1. orthorhombic Ga3AsSb2 in No. 44: HSE06 hybrid DFT theoretical band-gap energy 0.8 eV